GGA-PBEsol gives Ag at the Pt position (site 4 of 5) in RuPt12Pd3 (space group P4/mmm, #123) (1 out of 24) a substitution energy of 0.5 eV.
r²SCAN gives W at the Sc position (13-fold site) in Sc4HfRu (space group P4/mmm, #123) (1 out of 16) a substitution energy of 2.0 eV.
PET-MAD-S 1.6 (machine-learned potential) gives P at the Se position (6-fold site) in Ba3MgY3Se8 (space group R-3m, #166) (1 out of 16) a substitution energy of 0.5 eV.
TM predicts that In at the Sc position (5-fold site) in Sc5Te3 (space group P-31m, #162) (1 out of 30) (remark: doubtful: it includes the strain energy of another functional's geometry) has a substitution energy of 1.2 eV.
GGA-PBEsol predicts that Ir substituting for Pd in MgPdNiO4 (space group Imma) (1 in 4) has a substitution energy of -0.7 eV.
r2SCAN+D3(BJ)-ATM gives Cd at the Al position (site 1 of 2) in Ga2AlP3 (space group Pm, #6) (1 out of 4) a substitution energy of 2.2 eV.
r2SCAN+rVV10 gives La at the Ca position in rhombohedral CaC6 (1 out of 8) (remark: doubtful) a substitution energy of -0.4 eV.
PET-OMat-S+D3(BJ) (machine-learned potential) predicts that Se at the Br position (4-fold site) in ordered Cs0.4Li0.6Br (space group C2/m, #12) (1 out of 15) has a substitution energy of 2.8 eV.
r2SCAN+D4 predicts that Al at the Si position (site 1 of 2) in orthorhombic SiAs2 (space group Pbam, #55) (1 out of 16) (remark: doubtful: it includes the strain energy of another functional's geometry) has a substitution energy of 0.2 eV.
r²SCAN predicts that Cl substituting for Br in CuGaBr4 (space group I-4) (1 in 20) has a substitution energy of -0.3 eV.
r²SCAN predicts that Ru at the Sc position in wolframite-type ScTaO4 (1 out of 4) has a substitution energy of 8.1 eV.
GGA-PBEsol predicts that Ce at the Pu position in Na3PuO4 (space group Fmmm, #69) (1 out of 4) has a substitution energy of 0.2 eV.
r2SCAN+SOC predicts that Bi at the Hf position (next to 3 N) in Hf3Zr3CN3 (space group Cm, #8) (1 out of 9) (remark: doubtful: it includes the strain energy of another functional's geometry) has a substitution energy of 2.4 eV.
HSE gives Ge substituting for Sn (site 3 of 3) in Ca2AgZn3Sn4 (space group C222) (1 in 12) (remark: doubtful: it includes the strain energy of another functional's geometry) a substitution energy of 0.0 eV.
PET-OMat-S+D3(BJ) (machine-learned potential) predicts that Si at the As position (site 1 of 4) in In7GaAs4Sb4 (space group Pm, #6) (1 out of 8) has a substitution energy of 1.0 eV.
HSE predicts that Ga at the In position in Ba2InSbO6 (space group Fm-3m, #225) (1 out of 4) (remark: doubtful: it includes the strain energy of another functional's geometry) has a substitution energy of -0.1 eV.